Computed values

HfSnS₂Se₂, nanosheet, -1.5% biaxial strain in its plane
functional: DFT (PBE)
DOS near EF (about ±0.2 eV): 0.172 states/eV per atom
E_strain: 4.818 meV/atom
mean normal membrane stress (tension positive): -1.235 N/m

La₂PdCuSi₄ (Amm2)
functional: PET-OMat-S (machine-learned potential)
remark: without LO-TO splitting
highest Γ-point phonon frequency: 375 cm⁻¹

GaAl₅PAs₅ (P3m1), -2.25% biaxial strain in the (0001) plane
functional: DFT (PBE)
unit-cell parameter a: 3.658 angstrom
c-axis lattice parameter: 18.61 angstrom
mass density: 4.700 g/cm3
average nearest-neighbour interatomic distance: 2.604 angstrom
minimum distance from P to its nearest neighbors: 2.551 angstrom
distance from P to its farthest first-shell neighbor: 2.555 angstrom

Hf₂ZrNbN₄ (Cmmm), -4.5% uniaxial strain along [001]
functional: r2SCAN meta-GGA
unit-cell parameter a: 6.523 angstrom
cell length b: 9.065 angstrom
c-axis lattice parameter: 3.047 angstrom
mass density: 11.01 g/cm3
average nearest-neighbour interatomic distance: 2.232 angstrom
minimum distance from N to its nearest neighbors: 2.231 angstrom